Calculated properties

alpha-Al2O3 [R-3c], Y on Al's site next to Zr on Al's site, charge -1, spin 1, about C1 symmetry by HSE06 => net spin on all the Al atoms 0.06 electrons, net spin on all the O atoms 0.53 electrons, net spin on all the Y atoms 0.31 electrons, net spin on all the Zr atoms 1.10 electrons
wurtzite AlN [P63mc], Ga on Al's site next to interstitial N, charge +2, spin 1/2, about C1 symmetry by PBEsol on HSE06 geometries => net spin on all the Al atoms 0.09 electrons, net spin on all the Ga atoms 0.00 electrons, net spin on all the N atoms 0.91 electrons